Simulation summary

r²SCAN run on Pd2AuSb in P4/mmm finished: interband ε2 at 3 eV = 12, interband ε2 at 5 eV = 7.7
r²SCAN run on MnCoNiGe in F-43m finished: interband ε2 at 3 eV = 14, interband ε2 at 5 eV = 9.5
r²SCAN run on V2Rh9Cu in P4/mmm finished: interband ε2 at 3 eV = 20, interband ε2 at 5 eV = 5.3
r2SCAN+rVV10 run on Y3SnSe2 in Immm finished: interband ε2 at 3 eV = 8.9, interband ε2 at 5 eV = 6.8
r²SCAN run on Sr2CaGe2N2 in P21/m finished: interband ε2 at 3 eV = 6.1, interband ε2 at 5 eV = 5.7
r²SCAN run on Ti2Ir6B in P4/mmm finished: interband ε2 at 0.5 eV = 14, interband ε2 at 0.75 eV = 18, interband ε2 at 1 eV = 26, interband ε2 at 1.25 eV = 25, interband ε2 at 1.5 eV = 19, interband ε2 at 2 eV = 35
r²SCAN run on Y3Cu2Al9 in Immm finished: interband ε2 at 0.5 eV = 63, interband ε2 at 0.75 eV = 51, interband ε2 at 1 eV = 36, interband ε2 at 1.25 eV = 40, interband ε2 at 1.5 eV = 32, interband ε2 at 2 eV = 30
r²SCAN run on LaRh4In in F-43m finished: interband ε2 at 3 eV = 11, interband ε2 at 5 eV = 10
r²SCAN run on NbMnNi2 in P4/mmm finished: interband ε2 at 3 eV = 28, interband ε2 at 5 eV = 8.9
r²SCAN run on Sr2Al2Si3 in C2/m finished: interband ε2 at 3 eV = 16, interband ε2 at 5 eV = 8.5
r²SCAN run on Cu3Ag in P21/m finished: interband ε2 at 0.5 eV = 14, interband ε2 at 0.75 eV = 3.9, interband ε2 at 1 eV = 1.5, interband ε2 at 1.25 eV = 0.78, interband ε2 at 1.5 eV = 0.49, interband ε2 at 2 eV = 5.7
r²SCAN run on Sr2Mg3Zn4 in Cmce finished: interband ε2 at 0.5 eV = 108, interband ε2 at 0.75 eV = 66, interband ε2 at 1 eV = 46, interband ε2 at 1.25 eV = 34, interband ε2 at 1.5 eV = 24, interband ε2 at 2 eV = 12
r²SCAN run on Ba3Sn9Bi2 in Immm finished: interband ε2 at 0.5 eV = 73, interband ε2 at 0.75 eV = 48, interband ε2 at 1 eV = 40, interband ε2 at 1.25 eV = 31, interband ε2 at 1.5 eV = 31, interband ε2 at 2 eV = 28
r²SCAN run on Sr3Pt2Ga4 in C2/m finished: interband ε2 at 0.5 eV = 74, interband ε2 at 0.75 eV = 31, interband ε2 at 1 eV = 19, interband ε2 at 1.25 eV = 18, interband ε2 at 1.5 eV = 20, interband ε2 at 2 eV = 11
r²SCAN run on Ta7Nb5 in Immm finished: interband ε2 at 3 eV = 18, interband ε2 at 5 eV = 21
r²SCAN run on Mg4Pd5Sn6 in R3m finished: interband ε2 at 3 eV = 7.6, interband ε2 at 5 eV = 5.8